Task: estimate the r2SCAN meta-GGA result for Ag3OF2 (C2/m).
Answer: nearest neighbours (Ag–O) 2.17 Å and nearest neighbours (Ag–F) 2.22 Å

Q: What does r2SCAN meta-GGA give for bixbyite-type praseodymium(III) oxide?
A: The nearest neighbours (Pr–O) is 2.39 Å.

Q: What does r2SCAN meta-GGA give for BaSbO3 (C2/m)?
A: The nearest neighbours (Sb–O) is 2.01 Å and the nearest neighbours (Ba–O) is 2.81 Å.

Q: What does r2SCAN meta-GGA give for ScPtP (P-6m2)?
A: The nearest neighbours (Pt–P) is 2.32 Å and the nearest neighbours (Sc–Pt) is 2.95 Å.